Task: estimate the r2SCAN+rVV10 result for In8MgSe7 (Cm) (close pair).
Answer: calculated highest occupied to lowest unoccupied eigenvalue gap 0.000 eV

Task: estimate the PBEsol result for Ag substituting for Zn in Cu2ZnSnS4 (I-42m) (1 in 4).
Answer: calculated highest occupied to lowest unoccupied eigenvalue gap 0.000 eV and calculated widest gap in the density of states around E$_F$ 0.208 eV

Task: estimate the LDA result for the C$_\text{Si}^{0}$ defect (site 3 of 7) in Si$_{13}$C (Imm2) (28-atom cell).
Answer: calculated highest occupied to lowest unoccupied eigenvalue gap 0.000 eV

Q: What does RS-DDH give for the Te$_\text{Br}$ defect in NaHClBr (Cm) (1 in 9)?
A: The calculated highest occupied to lowest unoccupied eigenvalue gap is 3.574 eV, the total spin magnetic moment of the cell is 1 μB and the largest single-site spin moment (m$_{max}$) is 0.612 μB.

Q: What does LDA give for the V$_\text{Sn}^{0}$ defect in SnCuAsS$_4$ (Imma) (28-atom cell)?
A: The calculated highest occupied to lowest unoccupied eigenvalue gap is 0.000 eV.

Q: What does vdW-DF3-opt2 give for the I$_\text{S}$ defect (next to 4 Cd) in HgCd$_3$S$_2$Te$_2$ (R3m) (1 in 8)?
A: The calculated highest occupied to lowest unoccupied eigenvalue gap is 0.000 eV.

Q: What does DD-PBE0 give for the Cu$_\text{In}^{0}$ defect in AlInCu$_2$O$_4$ (Pmma) (32-atom cell)?
A: The calculated highest occupied to lowest unoccupied eigenvalue gap is 0.000 eV.

Task: estimate the AM05 result for Cl substituting for Se (site 3 of 4) in MgPb2Se3 (P-3m1) (1 in 18).
Answer: calculated highest occupied to lowest unoccupied eigenvalue gap 0.000 eV